{"compound": "KRbHF", "space_group": "R3m, rhombohedral", "method": "DFT-r2SCAN", "magnitude of the K quadrupole coupling constant [MHz]": 1.16, "highest pure quadrupole resonance frequency of potassium [MHz]": 0.581, "electric field gradient Vzz at H [×10²¹ V/m²]": 0.015, "EFG asymmetry parameter η at the H site": 0.00, "magnitude of the H quadrupole coupling constant [MHz]": 0.0011, "highest pure quadrupole resonance frequency of hydrogen [MHz]": 0.0008}
{"compound": "Zn2TeO5", "space_group": "C2/c", "method": "r2SCAN shifted to the HSE06 gap", "principal index of refraction at λ = 589 nm with vibration direction 23° from c": 1.98, "refractive index at 589 nm in a direction 44° from the a axis": 2.00, "refractive index n along [010] at λ = 589 nm": 2.02}
{"compound": "AuPd6La2B", "space_group": "C2/m, monoclinic", "method": "DFT-r2SCAN", "La 5d PDOS at EF (states/eV/La atom)": 0.36, "La 4f PDOS at EF (states/eV/La atom)": 0.042, "Pd 4d PDOS at EF (states/eV/Pd atom)": 0.096, "Au 5d PDOS at EF (states/eV/Au atom)": 0.064, "B 2p PDOS at EF (states/eV/B atom)": 0.33}
{"compound": "Re2PtBa4O12", "space_group": "C2/m, monoclinic", "method": "DFT-r2SCAN", "⟨q_Bader⟩(Ba) [e]": 1.63, "⟨q_Bader⟩(Pt) [e]": 0.92, "⟨q_Bader⟩(Re) [e]": 3.04, "⟨q_Bader⟩(O) [e]": -1.13}
{"compound": "Zr2HfAs3", "space_group": "Immm, orthorhombic", "method": "DFT-r2SCAN", "reflectance at 450 nm [%]": 40, "reflectance at 550 nm [%]": 39, "reflectance at 633 nm [%]": 38, "reflectance at 650 nm [%]": 39}
{"compound": "Sr2DyBiO6", "space_group": "R-3", "method": "r2SCAN shifted to the HSE06 gap", "remark": "4f levels left out", "direct-transition absorption onset at α = 1 × 10⁴ cm⁻¹ [eV]": 4.22, "computed E_onset − Eg [eV]": 0.34, "direct-transition absorption onset at α = 10 × 10⁴ cm⁻¹ [eV]": 4.48, "direct contribution to the absorption coefficient at 589 nm [per μm]": 0.00, "theoretical maximum power conversion efficiency of a 0.5 μm thick solar cell from direct absorption [%]": 0.0}
{"compound": "HCl", "space_group": "Cmc21", "method": "r2SCAN+rVV10 shifted to the HSE06 gap", "refractive index n along [100] at λ = 589 nm": 1.51, "refractive index n along [010] at λ = 589 nm": 1.64, "nc(589 nm)": 1.66}
{"compound": "CdC12N2H10Br2", "space_group": "P-1", "method": "r2SCAN+rVV10", "slope of Eg versus pressure [meV/GPa]": -120, "computed V(dE_g/dV) [eV]": 1.92, "computed aV (lowest direct gap) [eV]": 1.91, "hydrostatic bulk modulus [GPa]": 15.9}